Simulation summary

Calculations on the reaction CCCCHO* + O* → CCCCO* + OH* on Mo(110) with RPBE//rev-vdW-DF2 (remark: not checked against measurements) yield a reaction energy with each species adsorbed separately of 1.38 eV.